| Crystal | Space group | Case | Method | Remark | Result |
|---|---|---|---|---|---|
| monoclinic Ge₄Si | C2/m, #12 | Ga-for-Ge substitution (site 4 of 4), substitution level 1/24 | DFT (LDA) | doubtful | substitution energy 0.08 eV |
| orthorhombic PtRu₂GaAl₂ | Cmmm, #65 | - | PET-OMat-S (machine-learned potential) | - | energy of formation -0.71 eV per atom |
| WMoS2Se2 | Pm | - | r²SCAN+D3(BJ) | - | lattice constant a 5.596 Å; lattice constant b 3.233 Å; lattice constant c 12.74 Å; β of the conventional cell 90.00 ° |
| trigonal Ga₅AlAs₅Sb | P3m1, #156 | Ge-for-As substitution (site 1 of 5), Ge doping level: 20% | B3LYP | - | calculated gap between filled and empty levels 0.000 eV |